Within r2SCAN+rVV10 on rescaled rev-vdW-DF2 geometries, substitutional Zn on one Si site 1.5 Å below the Si-terminated IrSi(011) surface (axes b < a < c) (remark: the same calculation in rev-vdW-DF2 missed its lab check on pure metals) is found to have a substitution energy (Zn taken from solid Zn, Si returned to solid Si) of 1.83 eV and a segregation energy (from the like site 4.5 Å deep, negative if this site is favored) of 0.08 eV. Within BEEF-vdW on rescaled rev-vdW-DF2 geometries, one In dopant at a first-layer Cu lattice site of the Cu(110) slab (remark: the same calculation in rev-vdW-DF2 missed its lab check on pure metals) is found to have a substitution energy (In taken from gaseous InH3 minus 3/2 H2, Cu returned to solid Cu) of -2.71 eV and a segregation energy (from the like site 3.7 Å deep, negative if this site is favored) of -1.08 eV. Si in place of one Mo atom 1.1 Å below the Si-terminated tetragonal MoSi2(112) surface (Si relaxes off the site) was studied in rev-vdW-DF2 (remark: this method missed its lab check on pure metals; a host atom moved far off its site), where its substitution energy (Si taken from solid Si, Mo returned to solid Mo) equals 3.07 eV and its segregation energy (from the like site 5.0 Å deep, negative if this site is favored) equals -0.96 eV. Within RPBE on rescaled rev-vdW-DF2 geometries, a substitutional Cl atom in the topmost atomic layer of the stepped Ir(211) surface (Cl relaxes off the site) (remark: the same calculation in rev-vdW-DF2 missed its lab check on pure metals) is found to have a substitution energy (Cl taken from gaseous HCl minus ½ H2, Ir returned to solid Ir) of -0.55 eV and a segregation energy (from the like site 4.6 Å deep, negative if this site is favored) of -5.96 eV.